In the lab, ZnS (P63mc) shows a band gap of 3.91 eV (2H, 2 K, gap at Gamma). Calculations on wurtzite ZnS (space group No. 186) (structure relaxed at the r²SCAN level) with QSGW with the vertex yield a calculated bandgap of 3.96 eV. Calculations on KYTe2O6 (space group No. 62) (structure relaxed at the r²SCAN level) with CAM-B3LYP yield a calculated bandgap of 7.24 eV.